First-principles data

DFT (PBE) gives CuBiS2 [R3m] a density of 5.797 g/cm³, a mean distance to the nearest neighbour of 2.445 Å, a lattice constant a of 3.995 Å, a lattice constant c of 20.93 Å and a mean distance from the S site to its first shell of neighbours of 2.530 Å. Experiment gives CuBiS2 (emplectite, Pnma) a density of 6.393 g/cm³ (calculated from cell, X-ray).